Relaxed structures from a DFT study of the gas-phase protolysis WBr3F2 + HF → WBr2F3 + HBr

They can include metastable forms and fragments. Learned potentials proposed many of the starting structures.

A free molecule (3 Br, 2 F and 1 W atoms, doublet), relaxed in ωB97X-D3(BJ):
6
pbc="F F F"
W 0.054 -0.032 0.111
Br -0.958 0.558 -1.943
Br 0.04 2.267 0.938
Br 0.193 -2.401 -0.474
F 1.871 0.06 0.002
F -1.2 -0.453 1.365

The reactants' complex (3 Br, 3 F, 1 H and 1 W atoms, doublet), relaxed in ωB97X-D3(BJ):
8
pbc="F F F"
W -0.042 0.317 -0.37
Br -0.267 0.904 -2.65
Br -0.011 2.602 0.458
Br -0.03 -2.159 -0.747
F 1.774 0.211 -0.193
F -1.787 0.139 0.149
F 0.184 -0.547 1.801
H 0.179 -1.466 1.551
